Computed values

| compound | symmetry | case | functional | remark | result |
|---|---|---|---|---|---|
| CuAlGeS4 | #82 | CB electrons | HSE06+SOC | - | Seebeck coefficient α for a doping density of 1e+18/cm³ at 600 K -600 μV K⁻¹; Seebeck coefficient α for a doping density of 1e+19/cm³ at 600 K -404 μV K⁻¹; Seebeck coefficient α for a doping density of 1e+20/cm³ at 600 K -226 μV K⁻¹; Seebeck coefficient α for a doping density of 1e+21/cm³ at 600 K -106 μV K⁻¹ |
| mercury zinc telluride HgZn2Te3 | #9 | free holes | HSE06+SOC | - | Seebeck coefficient α for a doping density of 1e+18/cm³ at 600 K 541 μV K⁻¹; Seebeck coefficient α for a doping density of 1e+19/cm³ at 600 K 344 μV K⁻¹; Seebeck coefficient α for a doping density of 1e+20/cm³ at 600 K 163 μV K⁻¹; Seebeck coefficient α for a doping density of 1e+21/cm³ at 600 K 52 μV K⁻¹ |
| Ag2S | P212121 | electrons | r²SCAN+SOC | The undoped crystal's own electrons and holes change the coefficient by 10 μV/K or more up to 10¹⁹ per cm³ at 300 K, up to 10¹⁹ at 600 K and up to 10²⁰ at 900 K, and the second set's often at heavier doping and lower temperature too. Those values hang on the overlap, and on giving electrons and holes the same relaxation time. r2SCAN can close a real gap. HSE06 gives these bands a gap of 0.11 eV | Seebeck coefficient α for a doping density of 1e+18/cm³ at 600 K -55 μV K⁻¹; Seebeck coefficient α for a doping density of 1e+19/cm³ at 600 K -65 μV K⁻¹; Seebeck coefficient α for a doping density of 1e+20/cm³ at 600 K -76 μV K⁻¹ |
| titanium gallium carbide Ti3GaC2 | #194 | free holes | HSE06+SOC | - | Seebeck coefficient α for a doping density of 1e+18/cm³ at 600 K 15 μV K⁻¹; Seebeck coefficient α for a doping density of 1e+19/cm³ at 600 K 15 μV K⁻¹; Seebeck coefficient α for a doping density of 1e+20/cm³ at 600 K 15 μV K⁻¹; Seebeck coefficient α for a doping density of 1e+21/cm³ at 600 K 14 μV K⁻¹ |
| tantalum vanadium oxide TaVO5 | #62 | CB electrons | HSE06+SOC | - | Seebeck coefficient α for a doping density of 1e+18/cm³ at 600 K -563 μV K⁻¹; Seebeck coefficient α for a doping density of 1e+19/cm³ at 600 K -366 μV K⁻¹; Seebeck coefficient α for a doping density of 1e+20/cm³ at 600 K -188 μV K⁻¹; Seebeck coefficient α for a doping density of 1e+21/cm³ at 600 K -60 μV K⁻¹ |
| potassium copper arsenide K2CuAs | #63 | CB electrons | r²SCAN+SOC | - | Seebeck coefficient α for a doping density of 1e+18/cm³ at 600 K -503 μV K⁻¹; Seebeck coefficient α for a doping density of 1e+19/cm³ at 600 K -308 μV K⁻¹; Seebeck coefficient α for a doping density of 1e+20/cm³ at 600 K -139 μV K⁻¹; Seebeck coefficient α for a doping density of 1e+21/cm³ at 600 K -64 μV K⁻¹ |
| yttrium silver bismuth sulfide Y4AgBiS8 | #160 | free holes | HSE06+SOC | - | Seebeck coefficient α for a doping density of 1e+18/cm³ at 600 K 642 μV K⁻¹; Seebeck coefficient α for a doping density of 1e+19/cm³ at 600 K 444 μV K⁻¹; Seebeck coefficient α for a doping density of 1e+20/cm³ at 600 K 247 μV K⁻¹; Seebeck coefficient α for a doping density of 1e+21/cm³ at 600 K 71 μV K⁻¹ |
| sodium zinc zirconium fluoride NaZnZr2F11 | #12 | CB electrons | HSE06+SOC | The electrons are so heavy that they may hop rather than move in bands, which the calculation assumes | Seebeck coefficient α for a doping density of 1e+18/cm³ at 600 K -800 μV K⁻¹; Seebeck coefficient α for a doping density of 1e+19/cm³ at 600 K -601 μV K⁻¹; Seebeck coefficient α for a doping density of 1e+20/cm³ at 600 K -402 μV K⁻¹; Seebeck coefficient α for a doping density of 1e+21/cm³ at 600 K -197 μV K⁻¹ |
| BaZn(CO3)F2 | #176 | CB electrons | r²SCAN+SOC | - | Seebeck coefficient α for a doping density of 1e+18/cm³ at 600 K -505 μV K⁻¹; Seebeck coefficient α for a doping density of 1e+19/cm³ at 600 K -309 μV K⁻¹; Seebeck coefficient α for a doping density of 1e+20/cm³ at 600 K -134 μV K⁻¹; Seebeck coefficient α for a doping density of 1e+21/cm³ at 600 K -58 μV K⁻¹ |
| Na2UTe2O10 | C2/m | holes | HSE06+SOC | The holes are so heavy that they may hop rather than move in bands, which the calculation assumes | Seebeck coefficient α for a doping density of 1e+18/cm³ at 600 K 853 μV K⁻¹; Seebeck coefficient α for a doping density of 1e+19/cm³ at 600 K 654 μV K⁻¹; Seebeck coefficient α for a doping density of 1e+20/cm³ at 600 K 456 μV K⁻¹; Seebeck coefficient α for a doping density of 1e+21/cm³ at 600 K 257 μV K⁻¹ |
| MgGeF6 | #148 | CB electrons | r²SCAN+SOC | - | Seebeck coefficient α for a doping density of 1e+18/cm³ at 600 K -529 μV K⁻¹; Seebeck coefficient α for a doping density of 1e+19/cm³ at 600 K -332 μV K⁻¹; Seebeck coefficient α for a doping density of 1e+20/cm³ at 600 K -151 μV K⁻¹; Seebeck coefficient α for a doping density of 1e+21/cm³ at 600 K -41 μV K⁻¹ |
| Li7Sn2 intermetallic | #65 | CB electrons | r²SCAN+SOC | The undoped crystal's own electrons and holes change the coefficient by 10 μV/K or more up to 10²¹ per cm³ at 300 K, up to 10²¹ at 600 K and up to 10²¹ at 900 K, and the second set's often at heavier doping and lower temperature too. Those values hang on the overlap, and on giving electrons and holes the same relaxation time. r2SCAN can close a real gap. HSE06 gives these bands no gap | Seebeck coefficient α for a doping density of 1e+18/cm³ at 600 K -10 μV K⁻¹; Seebeck coefficient α for a doping density of 1e+19/cm³ at 600 K -10 μV K⁻¹; Seebeck coefficient α for a doping density of 1e+20/cm³ at 600 K -10 μV K⁻¹; Seebeck coefficient α for a doping density of 1e+21/cm³ at 600 K -7 μV K⁻¹ |
| Ca5Al2Sb6 | Pbam | holes | HSE06+SOC | - | Seebeck coefficient α for a doping density of 1e+18/cm³ at 600 K 430 μV K⁻¹; Seebeck coefficient α for a doping density of 1e+19/cm³ at 600 K 388 μV K⁻¹; Seebeck coefficient α for a doping density of 1e+20/cm³ at 600 K 194 μV K⁻¹; Seebeck coefficient α for a doping density of 1e+21/cm³ at 600 K 21 μV K⁻¹ |
| W3MoSe4S4 | #187 | CB electrons | r²SCAN+SOC | The undoped crystal's own electrons and holes change the coefficient by 10 μV/K or more up to 10¹⁹ per cm³ at 900 K, and the second set's often at heavier doping and lower temperature too. Those values hang on the gap, and on giving electrons and holes the same relaxation time. r2SCAN usually makes a gap too narrow. HSE06 gives these bands a gap of 0.96 eV | Seebeck coefficient α for a doping density of 1e+18/cm³ at 600 K -575 μV K⁻¹; Seebeck coefficient α for a doping density of 1e+19/cm³ at 600 K -381 μV K⁻¹; Seebeck coefficient α for a doping density of 1e+20/cm³ at 600 K -190 μV K⁻¹; Seebeck coefficient α for a doping density of 1e+21/cm³ at 600 K -77 μV K⁻¹ |
| Bi3InSe6 | R3m | holes | HSE06+SOC | - | Seebeck coefficient α for a doping density of 1e+18/cm³ at 600 K 101 μV K⁻¹; Seebeck coefficient α for a doping density of 1e+19/cm³ at 600 K 260 μV K⁻¹; Seebeck coefficient α for a doping density of 1e+20/cm³ at 600 K 122 μV K⁻¹; Seebeck coefficient α for a doping density of 1e+21/cm³ at 600 K 92 μV K⁻¹ |
| NaPdPS4 | #140 | free holes | r²SCAN+SOC | The undoped crystal's own electrons and holes change the coefficient by 10 μV/K or more up to 10¹⁸ per cm³ at 900 K, and the second set's often at heavier doping and lower temperature too. Those values hang on the gap, and on giving electrons and holes the same relaxation time. r2SCAN usually makes a gap too narrow. HSE06 gives these bands a gap of 2.25 eV | Seebeck coefficient α for a doping density of 1e+18/cm³ at 600 K 655 μV K⁻¹; Seebeck coefficient α for a doping density of 1e+19/cm³ at 600 K 457 μV K⁻¹; Seebeck coefficient α for a doping density of 1e+20/cm³ at 600 K 265 μV K⁻¹; Seebeck coefficient α for a doping density of 1e+21/cm³ at 600 K 109 μV K⁻¹ |
| calcium scandium titanium oxide CaSc2TiO6 | #146 | CB electrons | r²SCAN+SOC | The electrons are so heavy that they may hop rather than move in bands, which the calculation assumes | Seebeck coefficient α for a doping density of 1e+18/cm³ at 600 K -891 μV K⁻¹; Seebeck coefficient α for a doping density of 1e+19/cm³ at 600 K -693 μV K⁻¹; Seebeck coefficient α for a doping density of 1e+20/cm³ at 600 K -494 μV K⁻¹; Seebeck coefficient α for a doping density of 1e+21/cm³ at 600 K -295 μV K⁻¹ |
| MgZnO2 | Pna21 | electrons | HSE06+SOC | - | Seebeck coefficient α for a doping density of 1e+18/cm³ at 600 K -440 μV K⁻¹; Seebeck coefficient α for a doping density of 1e+19/cm³ at 600 K -247 μV K⁻¹; Seebeck coefficient α for a doping density of 1e+20/cm³ at 600 K -89 μV K⁻¹ |
| titanium tin fluoride TiSnF6 | #15 | CB electrons | r²SCAN+SOC | The electrons are so heavy that they may hop rather than move in bands, which the calculation assumes | Seebeck coefficient α for a doping density of 1e+18/cm³ at 600 K -849 μV K⁻¹; Seebeck coefficient α for a doping density of 1e+19/cm³ at 600 K -650 μV K⁻¹; Seebeck coefficient α for a doping density of 1e+20/cm³ at 600 K -452 μV K⁻¹; Seebeck coefficient α for a doping density of 1e+21/cm³ at 600 K -254 μV K⁻¹ |
| scandium indium sulfide ScInS2 | #166 | CB electrons | HSE06+SOC | - | Seebeck coefficient α for a doping density of 1e+18/cm³ at 600 K -635 μV K⁻¹; Seebeck coefficient α for a doping density of 1e+19/cm³ at 600 K -439 μV K⁻¹; Seebeck coefficient α for a doping density of 1e+20/cm³ at 600 K -246 μV K⁻¹; Seebeck coefficient α for a doping density of 1e+21/cm³ at 600 K -89 μV K⁻¹ |
| calcium silver magnesium fluoride CaAg2MgF6 | #14 | CB electrons | HSE06+SOC | - | Seebeck coefficient α for a doping density of 1e+18/cm³ at 600 K -500 μV K⁻¹; Seebeck coefficient α for a doping density of 1e+19/cm³ at 600 K -304 μV K⁻¹; Seebeck coefficient α for a doping density of 1e+20/cm³ at 600 K -128 μV K⁻¹ |
| sodium palladium fluoride Na2PdF4 | #14 | free holes | HSE06+SOC | - | Seebeck coefficient α for a doping density of 1e+18/cm³ at 600 K 782 μV K⁻¹; Seebeck coefficient α for a doping density of 1e+19/cm³ at 600 K 584 μV K⁻¹; Seebeck coefficient α for a doping density of 1e+20/cm³ at 600 K 385 μV K⁻¹; Seebeck coefficient α for a doping density of 1e+21/cm³ at 600 K 183 μV K⁻¹ |
| Ag2CdSnS4 | Pm | electrons | HSE06+SOC | - | Seebeck coefficient α for a doping density of 1e+18/cm³ at 600 K -320 μV K⁻¹; Seebeck coefficient α for a doping density of 1e+19/cm³ at 600 K -180 μV K⁻¹; Seebeck coefficient α for a doping density of 1e+20/cm³ at 600 K -71 μV K⁻¹ |
| barium silver sulfide BaAg2S2 | #164 | free holes | HSE06+SOC | - | Seebeck coefficient α for a doping density of 1e+18/cm³ at 600 K 690 μV K⁻¹; Seebeck coefficient α for a doping density of 1e+19/cm³ at 600 K 493 μV K⁻¹; Seebeck coefficient α for a doping density of 1e+20/cm³ at 600 K 303 μV K⁻¹; Seebeck coefficient α for a doping density of 1e+21/cm³ at 600 K 145 μV K⁻¹ |